Simulation summary

Within transition-state theory on HSE06-D3(BJ)//r²SCAN+rVV10 with a CCSD(T) cluster correction, the reaction N-Zr(C5H5)(NH2)2* + NH3 → N-Zr(NH2)3* + CpH (co-reactant's ligand exchange; following N-H* + ZrCp(NMe2)3 → N-Zr(C5H5)(NMe2)2* + HNMe2 and then N-Zr(C5H5)(NMe2)2* + NH3 → N-Zr(C5H5)(NH2)(NMe2)* + HNMe2 and then N-Zr(C5H5)(NH2)(NMe2)* + NH3 → N-Zr(C5H5)(NH2)2* + HNMe2; the grafted Zr is bonded to one NH of the surface) on (0001) surface of β-Si3N4 covered with NH2 (6.0 nm⁻²) and NH (6.0 nm⁻²) (computational cell spanning 1.50 nm^2) (remark: r2SCAN+rVV10 missed its lab check on barriers; a higher saddle may lie on the way) is found to have a common logarithm of the rate coefficient in s⁻¹ for reaction from the adsorbed state at T = 300 °C of -4.4 and a common logarithm of the rate coefficient in s⁻¹ for reaction from the adsorbed state at T = 400 °C of -1.6.
The reaction O-SiH2(NMe2)* + NH3 → O-SiH2(NH2)* + HNMe2 (co-reactant's ligand exchange; following O-H* + SiH2(NMe2)2 → O-SiH2(NMe2)* + HNMe2; the grafted Si is bonded to one O of the surface) on α-cristobalite SiO2(101) with a single-silanol density of 4.9 nm⁻² (computational cell spanning 1.63 nm^2) was studied in transition-state theory on HSE06-D3(BJ)//r²SCAN+rVV10 (remark: r2SCAN+rVV10 missed its lab check on barriers; a higher saddle may lie on the way), where its common logarithm of the rate coefficient in s⁻¹ for reaction from the adsorbed state at T = 300 °C equals 3.6 and its common logarithm of the rate coefficient in s⁻¹ for reaction from the adsorbed state at T = 400 °C equals 4.6.